1. WFe2Sr3O9 (P63/mmc, No. 194): PBE+U lattice parameter along the a axis 5.675 Å, unit-cell parameter c 14.10 Å
2. CrTaS4 (P-6m2), +3% biaxial strain in the (0001) plane: LDA N(E) within ~0.2 eV of EF 0.542 states/eV per atom